With HISS, we obtain for the point defect In_Zn (site 3 of 3) in orthorhombic Ba₄PdZn₃ (space group Pmm2) (site fraction 1/12) an electronic DOS in a window of about ±0.4 eV centered on the Fermi energy of 0.699 states/eV per atom.
Calculations on B2 CoGa (space group Pm-3m) with PBEsol+SOC yield an electronic DOS in a window of about ±0.4 eV centered on the Fermi energy of 0.628 states/eV per atom.
With DFT-PBEsol, we obtain for the point defect Ge_C in H-phase Ti₂AlC (site fraction 1/8) an electronic DOS in a window of about ±0.4 eV centered on the Fermi energy of 0.431 states/eV per atom.
With DFT (LDA), we obtain for the point defect Sb_Cu in Cu (site fraction 1/27) (remark: doubtful) an electronic DOS in a window of about ±0.4 eV centered on the Fermi energy of 0.325 states/eV per atom.
Calculations on the point defect Sn_In in monoclinic Y₄InS₂ (space group P2₁/m) (site fraction 1/4) with DFT-PBEsol yield an electronic DOS in a window of about ±0.4 eV centered on the Fermi energy of 0.630 states/eV per atom.
With optB86b-vdW, we obtain for Sn substituting for Ga in Zr6CuGa2 (space group P31m) (1 in 12) an electronic DOS in a window of about ±0.4 eV centered on the Fermi energy of 1.147 states/eV per atom.
Calculations on the point defect Oᵢ[0] in hexagonal SrZn₃Ga₂ (space group P6/mmm) (36-atom supercell) with DFT (r2SCAN) yield an electronic DOS in a window of about ±0.4 eV centered on the Fermi energy of 0.295 states/eV per atom.
With hybrid DFT (HSE06), we obtain for a neutral C vacancy in SnGe14C (space group P3m1) (64-atom cell) an electronic DOS in a window of about ±0.4 eV centered on the Fermi energy of 0.095 states/eV per atom.